| Compound | System | Functional | Remark | Barrier to migrate 10 Å from its lowest site [eV] |
|---|---|---|---|---|
| additional rhodium atom in the amorphous Si₄O₅N₂ matrix | in charge state 0, mean value across supercells | HSE06 on r²SCAN geometries | not checked against measurements; a learned potential made the glass | 2.67 |
| Sn atom dissolved interstitially in amorphous SiOCN with 11% H content | in charge state 0, mean value across supercells | HSE06 on r²SCAN geometries | not checked against measurements; the glass is a bond-switching model; a lower path may be missing | 2.99 |
| additional gold atom in the amorphous Al₂O₃ matrix | in charge state +1, mean value across supercells | r²SCAN+rVV10 on r²SCAN geometries | not checked against measurements; a learned potential made the glass; a lower path may be missing | 3.29 |
| additional titanium atom in the amorphous Si₄O₅N₂ matrix | in charge state +1, mean value across supercells | r2SCAN meta-GGA | not checked against measurements; a learned potential made the glass; an electronic state is unsure; a saddle is unconfirmed | 2.58 |
| an extra Sc atom in organosilicate glass (SiCOH) with two methyl groups to three Si | charge +1, mean over cells | DD-PBE0 on r²SCAN geometries | not checked against measurements; the glass is a bond-switching model; charge or spin leaves the guest in some cells; an electronic state is unsure; a saddle is unconfirmed; a lower path may be missing | 4.42 |
| additional cobalt atom in the amorphous HfSiO₄ matrix | in charge state 0, mean value across supercells | HSE06 on r²SCAN geometries | not checked against measurements; a learned potential made the glass; charge or spin leaves the guest in some cells; an electronic state is unsure | 1.17 |
| interstitial Y in a-C:H (36 at.% H) | in charge state +1, mean value across supercells | HSE06 on r²SCAN geometries | not checked against measurements; the glass is a bond-switching model; may be too low, as a lower state was found; a lower path may be missing | 2.82 |
| additional molybdenum atom in the amorphous Zn₂SiO₄ matrix | in charge state 0, mean value across supercells | HSE06 on r²SCAN geometries | not checked against measurements; a learned potential made the glass; charge or spin leaves the guest in some cells; an electronic state is unsure; a saddle is unconfirmed; a lower path may be missing | 2.81 |
| extra La atom in amorphous SiOₓ with x = 1.75 | in charge state +1, mean value across supercells | HSE06 on r²SCAN geometries | not checked against measurements; the glass is a bond-switching model; a lower path may be missing | 2.94 |
| an extra Co atom in amorphous Ta2O5 | charge +2, mean over cells | PBEsol on r²SCAN geometries | not checked against measurements; a learned potential made the glass | 1.34 |
| an extra Mn atom in porous organosilicate glass (SiCOH) with two methyl groups to three Si | charge 0, mean over cells | HSE06 on r²SCAN geometries | not checked against measurements; the glass is a bond-switching model | 2.09 |